r2SCAN+rVV10 predicts that an N dangling bond (backed by two Si) near the interface of Si3N4 on Si(001) (3.0 Å into the amorphous Si3N4 from interface 1, total charge 0, reaction: N-H + H′2 → N-H′ + HH′) (remark: one path at one site in one model; the products have a lower arrangement; not checked against measurements) has a reverse energy barrier of 1.60 eV and a reaction energy ΔEr (EFS − EIS) of 0.40 eV.